[PET-OMat-S (machine-learned potential)] Ga₂CuPt (space group P4/mmm): C44 = 45.04 GPa, Poisson's ratio (Voigt–Reuss–Hill average) = 0.430
[DFT (PBE)] InGaAlSb3 (space group P3m1): bulk modulus B0 = 43 GPa
[PET-OMat-S (machine-learned potential)] RhPt2 (space group Immm): heat of formation = 0.0 eV/atom
[DFT (PBEsol)] MnLaPS (space group P4/nmm), at 4 GPa: net spin moment = 0.4 Bohr magnetons per atom
[DFT (PBEsol)] MgB₂TiO₆ (space group R-3) (remark: without LO-TO splitting): maximum zone-center phonon frequency (no LO-TO splitting) = 1204 cm⁻¹
[vdW-DF2] As₂O₃, 2D sheet: electron affinity = 2.0 eV
[DFT (PBEsol)] Al₇Ni (space group C2/m), ε_biax = -0.75% in the (001) plane: d_max from Ni to its first coordination shell = 2.800 angstrom, lattice strain perpendicular to the (001) planes = 0.626 %
[PET-OMat-S (machine-learned potential)] V₂NdSrO₅ (space group P4/mmm): lowest optical phonon frequency at Γ (imaginary shown as negative) = 56.47 cm⁻¹
[SevenNet-0 (machine-learned potential)] Fe₂CoO₄ (space group Fd-3m), ε_biax = +0.5% in the (001) plane: energy relative to the unstrained structure = 0.258 meV atom⁻¹, avg. in-plane stress (+ = tension) = 0.736 GPa
[MACE-MPA-0 (machine-learned potential)] AlIn₅Cu₃ (space group P3m1): modulus of rigidity (Hill average) = 21.09 GPa, Young's modulus (Voigt–Reuss–Hill average) = 56.36 GPa, C11 = 84.95 GPa, C12 = 42.75 GPa, C13 = 43.55 GPa, C33 = 85.76 GPa
[DFT-LDA] ZrSeTe (space group P63mc) (remark: doubtful: it includes the strain energy of another functional's geometry): heat of formation = -1.0 eV/atom
[DFT (PBEsol)] ordered YGa₁.₅Al₀.₅N₃ (space group Cm): conduction-band effective mass = 0.29 m0